Simulation summary

Zn2SnGeN4 (space group Pc), +0.75% uniaxial strain along [001] / DFT (PBE) / energy relative to the unstrained cell: 0.437 meV/atom / uniaxial stress, positive in tension: 1.542 GPa
ordered Mg0.5Zn0.5O (space group R3m), +2.4% (0001) biaxial strain / rigid-ion Morse (force field) / volume: 12 Å³/atom